revTPSS run on LuSc2AlN4 (I-4m2, tetragonal) (remark: doubtful: the gap is so narrow that the bands may be inverted) finished: electron effective mass = 0.17 m_e
r2SCAN meta-GGA run on KI (Fm-3m) finished: electron effective mass = 0.34 m_e; vs expt.: electron mass = 0.398 m_e (NaCl structure, band mass, not polaron mass)
RPBE run on TaSbV2O10 (P4) finished: electron effective mass = 1.20 m_e
DFT (PBE) run on Ga3AlSe6 (Cm) finished: electron effective mass = 0.18 m_e
GFN1-xTB (tight binding) run on SnSi7C8 (R3m) finished: electron effective mass = 0.50 m_e
r2SCAN meta-GGA run on Ti3SiO8 (C2/m, monoclinic) (remark: doubtful) finished: electron effective mass = 0.96 m_e
DFT (PBEsol) run on CdZn6O7 (Imm2, orthorhombic), (010) in-plane biaxial strain of +0.8% finished: electron effective mass = 0.07 m_e
DFT (PBE) run on ordered Rb0.6Na0.4Br (I4/mmm, tetragonal), (001) biaxial strain, ε_∥ = +4.5%, ε_⊥ = 0 finished: electron effective mass = 0.41 m_e